formula; space group; case; method; remark; result; measured
ordered InP0.5As0.5(100) surface; No. 31; 10.6 Å film; DFT-HSE06; doubtful: the k-mesh, or the interpolation on it, may be too coarse; surface energy 0.62 J/m2; -
In3Au4MgSr2; No. 21; substitutional Li on the Au site (Li(Au)) (site 1 of 3), 1 in 12; r2SCAN+SOC; -; density of states N(E) averaged over approximately EF ± 0.4 eV 0.479 states/eV per atom; -
NbB2; No. 164; substitutional Bi on the Nb site (Bi(Nb)), 1 in 18; OFR2; -; density of states N(E) averaged over approximately EF ± 0.4 eV 0.351 states/eV per atom; -
RhNbBaAs2(100) surface; No. 119; 8.2 Å film; DFT-r2SCAN; -; density of states N(E) averaged over approximately EF ± 0.2 eV 0.680 states/eV per atom; -
ScTi2InC; P4/mmm; neutral In vacancy, 30-atom cell; DFT-PBEsol; -; density of states N(E) averaged over approximately EF ± 0.4 eV 0.835 states/eV per atom; -
rhombohedral Bi2Te3; No. 166; -; r2SCAN+D3(BJ); doubtful: the k-mesh, or the interpolation on it, may be too coarse; lattice constant c 31.63 Å; a = 4.38, c = 30.5 Å (rhombohedral)
Ga4Al2P5As; No. 1; -; DFT-r2SCAN; -; ΔHf -0.58 eV atom⁻¹; -
InMgCa; No. 129; -; DFT-PBEsol; without LO-TO splitting; ω_max(Γ) 236 cm-1; -
Ti2LaKO6; No. 123; neutral Li interstitial (Li(i)), 40-atom cell; DFT-r2SCAN; -; displacement d_max of the most displaced host atom 0.349 Å; -
ordered In0.5Al0.5N; No. 8; substitutional Si on the Al site (Si(Al)) (site 2 of 3), 1 in 8; PET-OMat-S (machine-learned potential); -; substitutional energy 1.13 eV; -
SnZrS2Te2; No. 164; neutral S-on-Sn antisite (S(Sn)), 24-atom cell, from the pure elements; rev-vdW-DF2; -; ΔEf 0.56 eV; -
NiY2F8; No. 12; neutral F vacancy defect (Vac(F)) (next to 1 Ni and 1 Y), 33-atom cell; DFT-HSE06; -; "calculated largest eigenvalue gap in the neighborhood of the Fermi level 2.115 eV; calculated HOMO-LUMO gap 2.115 eV; total spin magnetic moment of the cell 5 μ_B; highest spin moment of any atom 1.792 μ_B"; -
NpOS(100) surface; No. 129; 3.7 Å film; DFT-PBEsol; -; surface energy 0.54 J/m2; -
θ-TaN; No. 187; substitutional Cd on the Ta site (Cd(Ta)), 1 in 18; DFT-r2SCAN; -; substitutional energy 5.59 eV; -
K2CuNbSe4; Fddd; -; HISS; -; calculated electronic band gap 2.84 eV; -
Cu2Ag5; No. 12; neutral Cu vacancy defect (Vac(Cu)), 35-atom cell, Cu-rich; DFT-PBEsol; -; ΔEf 0.63 eV; -